Simulation summary

## low-cristobalite SiO2 (101) facet terminated by single silanols at 4.9/nm², surface O atom (bonded to H and Si, and to Y of the adsorbate; 0.1 Å above the adsorbate-free surface's top heavy atom) beside intact adsorbed YCp3, θ = 0.61 nm⁻²
r2SCAN on r2SCAN+rVV10 geometries results
ground-state Bader charge of O: -1.50 e
Bader charge on O in the core-hole state, including the charge of the hole: -1.07 e

## Al2O3 (amorphous, 7.2 surface OH per nm²), surface O atom (bonded to 3 Al; accepting an H bond from O; 2.9 Å below the adsorbate-free surface's top heavy atom) beside intact adsorbed TiI4, θ = 0.90 nm⁻²
r2SCAN on r2SCAN+rVV10 geometries results
remark: one small patch, and a learned potential made the glass; the surface is metastable, as it has a lower form; partly dissociated, with a bond stretched by over 18%; a bond of the surface opens
ground-state Bader charge of O: -1.64 e
Bader charge on O in the core-hole state, including the charge of the hole: -0.94 e

## hydroxylated monoclinic HfO2(-111), with 2.3 terminal OH and 2.3 bridging OH per nm², O atom (in C6H18HfN3O3; bonded to 2 O) of the adsorbed product of the step O-Hf(NMe2)3* + O3 → O-Hf(NMe2)2(NMeCH2-OOOH)* (earlier: Hf(NMe2)4 binds at O-H and loses NMe2 as HNMe2), coverage 0.76 per nm²
r2SCAN on r2SCAN+rVV10 geometries results
remark: the product may have lower forms; less sure, as electrons probably drifted into a level that the hole pulls down
Bader charge on O in the core-hole state, including the charge of the hole: -0.01 e
increase in the adsorbate's Bader electron population with the core hole (an overestimate of the charge transfer): 0.21